Calculated properties

[r²SCAN+U+rVV10] VO3H2 [C2/c], absolute temperature 300 K: median free path (heat carriers) = 32 nm, median speed (heat carriers) = 3.8 km/s, median lifetime (heat carriers) = 8.2 ps
[r2SCAN] NaS2 [I-42d], absolute temperature 300 K: lattice thermal conductivity (a) = 0.68 W/(m K), lattice thermal conductivity (b) = 0.68 W/(m K), lattice thermal conductivity (c) = 0.52 W/(m K)